Calculated properties

Formula & Symmetry & Case & Theory & Remark & Result \\
\hline
monoclinic ZrO2 & - & (Al_Zr–N_O) defect complex, charge +1, spin 1/2, on the O site with 3 Zr at a mean 2.09 Å, about C1 symmetry, nucleus: Al with 4 O at 1.79 to 2.08 Å and 1 N at 1.93 Å, part of the defect, 1.93 Å from the atom with the most spin & hybrid DFT (HSE06) & this charge is never the stable one; the isotropic part lacks core polarization & principal ²⁷Al hyperfine value (smallest in size) -27.1 MHz; principal ²⁷Al hyperfine value (middle in size) -29.0 MHz; principal ²⁷Al hyperfine value (largest in size) -29.6 MHz \\
Si(100)-(2×1) with the dangling bond of each dimer atom saturated by H & - & band of the antisymmetric deformation of CH3 bonded to N (8 modes per cell) at the reacting site after the step Si-H* + HfCp(NMe2)3 → Si-Hf(C5H5)(NMe2)2* + HNMe2, simulation cell of 1.2 nm² & DFT-PBEsol & not checked against measurements; the product may have lower forms & infrared intensity (per cell, field normal to the surface) 10 km/mol \\
Cu & Fm-3m & Zn randomly substituted for Cu, concentration of 25.0 per 100 host sites, no thermal vibrations, isotropic average & r2SCAN + Kubo-Greenwood on PBEsol geometries & - & residual resistivity 4.2 μΩ cm; residual resistivity per defect concentration 0.17 μΩ cm per % of sites \\
ZnInGaO4 & R3m & B on Zn's site, ordered model, charge +1, no free-carrier scattering, 1e20 defects/cm³ & HSE06 (partly with r2SCAN force constants) + T-matrix and Boltzmann transport & the same calculation in r2SCAN missed its lab check on dopants that give free carriers; the defect's scattering is probably a little low; the real, disordered material conducts heat much less well & mean phonon-defect scattering rate from the force-constant change alone (0.5 THz) 0.037 ns⁻¹; mean phonon-defect scattering rate from the force-constant change alone (1 THz) 0.96 ns⁻¹ \\
excess La atom in non-crystalline Ni55W45 & - & geometry-optimized from the largest cavities, site average & RPBE on r2SCAN geometries & not checked against measurements; a learned potential made the glass & solution energy (against bulk La) 1.95 eV; solution energy at the easiest hop's saddle (against bulk La) 4.12 eV \\
hexagonal BN & - & (B_N–N_B) defect complex, at the measured lattice, charge -1, spin 1/2, about C1 symmetry, nucleus: B with 3 N at 1.38 to 1.45 Å, 2.49 Å from the atom with the most spin & PBEsol on HSE06 geometries & this charge is never the stable one & isotropic ¹¹B hyperfine coupling a 1.82 MHz; axial ¹¹B hyperfine coupling b (A∥ = a + 2b) 2.67 MHz; quadrupole coupling eQVzz/h of ¹¹B 3.34 MHz; net spin on the atom (in its Voronoi cell) 0.037 electrons \\
bare Ag(111) & - & ordered monolayer of the sulfonic acid C8H18O3S (R-SO3H → RSO3* + ½ H2, R = octyl), 3.97 molecules per nm², 2 per cell & rev-vdW-DF2 & not checked against measurements & reaction energy per molecule (from the uncoated surface and the gas, negative if favourable) -1.38 eV; reaction energy per area (from the uncoated surface and the gas, negative if favourable) -5.5 eV/nm²; work function of the uncoated surface 4.80 eV \\
substitutionally Cl-doped w-CdS (P6_3mc), Cl on 6.25% of the S sites, 1.2×10²¹ cm⁻³ & - & neutral dopants in a periodic supercell, lattice constants fixed at the undoped r2SCAN+rVV10 values, without SOC & TASK on r2SCAN geometries & not checked against measurements & dopant scattering potential for electrons (rms matrix element times cell volume, between states 0.47 Å⁻¹ apart and 0.85 eV from the band edge) 80 eV Å³ \\
Ta(110) (clean surface) & - & As atom (bonded to 4 Ta of the surface) of reacted AsH3 (split into As (on Ta) and 3 × H (on Ta)), θ = 0.81 nm⁻² & PBEsol ΔSCF on r2SCAN+rVV10 geometries & not checked against measurements; other products may be lower & core-level As 3d5/2 binding-energy shift (relative to As bonded to 3 H in gaseous AsH3, after adding the adsorbate-free surface's work function) -4.13 eV \\
bilayer of GaSe-type GaInSe2 (Se-In-Ga-Se from the bottom) on SnSe2 in AbC AccA stacking & - & stacking listed bottom to top, anions in uppercase, layers strained to a common in-plane lattice constant & optB86b-vdW & not checked against measurements & electrostatic potential step (vacuum above minus below) 325.8 mV; interlayer shear mode of rigid layers 14.5 cm-1; interlayer breathing mode of rigid layers 25.8 cm-1 \\
Ru(0001) (clean) & - & band of the antisymmetric C-H stretch of CH2 bonded to C and Zn (mixed with the antisymmetric C-H stretch of CH3 bonded to C; one mode per cell) at the reacting site before the step ZnEt* → Zn* + Et* (earlier: ZnEt2 dissociates at its bond to Et), simulation cell of 1.0 nm² & rev-vdW-DF2 & such values missed their lab check in r2SCAN+rVV10 & harmonic wavenumber 2990 cm-1 \\
reaction AlH2(iPr-amd)* → AlH2* + iPr-amd* on Al-terminated NiAl(100) & - & iPr-amd: N,N'-diisopropylacetamidinate & harmonic transition-state theory on RPBE//rev-vdW-DF2 & the barrier may be far too high, as the path may not begin at the reactant's lowest pose & log10 of the forward rate constant in s⁻¹ (200 °C) 9.9; log10 of the forward rate constant in s⁻¹ (300 °C) 10.6; log10 of the forward rate constant in s⁻¹ (400 °C) 11.1; log10 of the backward rate constant in s⁻¹ (300 °C, per site at unit coverages) 1.6; log10 of the reaction probability per collision from the gas (300 °C) -3.2 \\
gaseous CuCl(C2H4) & - & name: chloro(ethylene)copper & binary-encounter-Bethe (BEB) theory on G0W0 levels//ωB97X-D3(BJ) & not checked against measurements & electron-impact ionization rate coefficient (Maxwellian electrons, kT = 2 eV) 3.1e-16 m³/s; electron-impact ionization rate coefficient (Maxwellian electrons, kT = 3 eV) 2.4e-15 m³/s; electron-impact ionization rate coefficient (Maxwellian electrons, kT = 5 eV) 1.5e-14 m³/s; electron-impact ionization rate coefficient (Maxwellian electrons, kT = 10 eV) 7.6e-14 m³/s \\
a-In-Zn-O (cation ratio In:Zn = 5:1) & - & 12 Zn atoms, quenched sample no. 7, free of defects & DFT (r2SCAN) & not checked against measurements; a learned potential made the glass & standard deviation over atoms of the initial-state Zn 1s shift 0.23 eV; lowest initial-state Zn 1s binding-energy shift (relative to their mean) -0.57 eV; highest initial-state Zn 1s binding-energy shift (relative to their mean) 0.37 eV \\
a 4-atom In cluster on bare C54-TiSi2(001) & - & unreacted with the surface & r2SCAN+rVV10 & this method missed its lab check; the thin slab distorts; the surface is metastable, as it has a lower form & energy of the heaped or upright form less the flat-lying form 0.77 eV \\
amorphous In-Ga-Zn oxide (In:Ga:Zn = 1:4:1) & - & O atom (bonded to 3 Ga; 3.12 Å from the defect) at an O vacancy (charge +2; the missing O was bonded to 1 In, 1 Ga and 1 Zn; nearest metals Zn at 2.2 Å, In at 2.4 Å, Ga at 2.7 Å, Ga at 3.2 Å and Ga at 3.8 Å) & HSE06 on r2SCAN geometries & such values missed their lab check; a learned potential made the glass & quadrupole coupling C_Q of ¹⁷O 5.50 MHz \\
hydroxylated monoclinic HfO2(-111), with 2.3 terminal OH and 2.3 bridging OH per nm² & - & band of the Hf-O stretch of OH bonded to Al and Hf (one mode per cell) at the reacting site after the step O-H* + AlMe3 → O-AlMe2* + CH4, 1.3 nm² cell & rev-vdW-DF2 & the product may have lower forms & mean length of the stretching bonds 2.181 Å \\
amorphous Al2O3 capacitor with TaN(001) electrodes and 4.8 excess O atoms per nm² & - & La on Ta's site (0.8 Å outside the electrode's outer plane; nearest its centre are La at 0.0 Å, O at 2.4 Å and N at 2.5 Å) in a stack & PBEsol on r2SCAN geometries & atoms' shifts narrowly missed their lab check; one small model of the interface; the stack has a lower, rebuilt form; includes a wider rearrangement of the stack; atoms move off their sites & initial-state N 1s binding-energy shift caused by the defect (one atom 2.8 Å from the defect's centre) -0.22 eV; initial-state O 1s binding-energy shift caused by the defect (one atom 3.0 Å from the defect's centre) 0.08 eV; initial-state O 1s binding-energy shift caused by the defect (one atom 3.2 Å from the defect's centre) -0.01 eV; initial-state Ta 4f binding-energy shift caused by the defect (one atom 3.3 Å from the defect's centre, the 3rd highest in value of 3 sorts there) -0.27 eV; initial-state Ta 4f binding-energy shift caused by the defect (one atom 3.3 Å from the defect's centre, the 2nd highest in value of 3 sorts there) 0.00 eV; initial-state Ta 4f binding-energy shift caused by the defect (one atom 3.3 Å from the defect's centre, the highest in value of 3 sorts there) 0.11 eV \\
amorphous Ga2O3 & - & O atom (bonded to 3 Ga; 3.50 Å from the defect) at interstitial H (charge +1; as a hydroxyl; nearest metals Ga at 2.3 Å, Ga at 2.4 Å, Ga at 2.4 Å, Ga at 2.5 Å and Ga at 2.9 Å) & HSE06 on r2SCAN geometries & such values missed their lab check; a learned potential made the glass & quadrupole coupling C_Q of ¹⁷O 6.43 MHz \\
alpha-quartz SiO2 & P3221 & (S_O–H_i) defect complex, total magnetic moment 1 μB for q = 0 and 0 μB for q = -1, metastable configuration at q = -1 & DD-r2SCAN & one charge is never the lowest (negative U); one vibration describes it poorly; such barriers missed their lab check, and real ones can be far lower & classical capture barrier from the configuration-coordinate curves (electron capture at charge 0) 0.49 eV; Marcus capture barrier (electron capture at charge 0) 0.12 eV; Marcus capture barrier (hole capture at charge -1) 1.36 eV \\
2H-AlN & - & (Be_Al–Zr_Al) defect complex, charge +1, spin 1/2, about C1 symmetry, nucleus: Al with 4 N at 1.87 to 1.90 Å, 1.89 Å from the atom with the most spin, the higher in isotropic coupling's size of 2 such & hybrid DFT (HSE06) & - & quadrupole coupling eQVzz/h of ²⁷Al 4.83 MHz; field-gradient asymmetry η 0.33; net spin on the atom (in its Voronoi cell) -0.002 electrons; net s spin on the atom (in its PAW sphere) -0.003 electrons; net p spin on the atom (in its PAW sphere) -0.005 electrons; net d spin on the atom (in its PAW sphere) 0.004 electrons \\
bilayer of GaSe-type Ga2SSe (S-Ga-Ga-Se from the bottom) on ZrS2 in AbC CaaC stacking & - & stacking listed bottom to top, anions in uppercase, layers strained to a common in-plane lattice constant & HSE06-D3(BJ) on r2SCAN+rVV10 geometries & not checked against measurements; sensitive to the layer spacing, which this method didn't relax & energy relative to AbC AbbA stacking 109.36 meV per unit cell \\
otherwise unpassivated Si(001)-(2×1) & - & reaction CH3* + H* → CH4(g) (recombinative desorption) at facing atoms of two dimer rows (Ge-CH3 and Ge-H), surface supercell of 2.36 nm² & r2SCAN+rVV10 & not checked against measurements; a bare dimer is flat rather than buckled in some state; a state with two lone dangling bonds may have a lower, spin-polarized form & reaction energy (to the separated products) 0.81 eV \\
OH⁻/N(CH3)4⁺ etching of the Ge-H bond of the GeH2(SiH3)-H cluster (model for SiGe) in water & - & direct reaction with 1 M pre-associated etchant without forming an adduct, 3 extra explicit solvent waters & r2SCAN-D4/SMD//B3LYP-D4 & this method missed its lab check; rough, as its top isn't a saddle; ωB97M-V's barriers for Ge and SiGe are far above those from measured etch rates & Gibbs energy barrier at 25 °C (largest rise from the reactants or any minimum reached first) 121.9 kJ/mol; log10 of the Eyring rate per bond in s⁻¹ (25 °C, 1 mol/L of preassociated etchant) -8.6 \\